- Ba2Ca2Ag4Te3SF4 (I4mm): PBEsol+D3(BJ) (remark: doubtful: it includes the strain energy of another functional's geometry) energy of formation -2.0 eV/atom